Computed values

orthorhombic TiNb₂Ru₆Al₃ (001) (space group Immm, no. 71), 6.5 Å thick film
functional: MACE-MPA-0 (machine-learned potential)
surface energy: 2.34 J/m2

monoclinic Cs₂SiH₂F₄ (010) (space group C2/m, no. 12), 8.8 Å thick film
functional: r2SCAN-L
ionization energy: 5.63 eV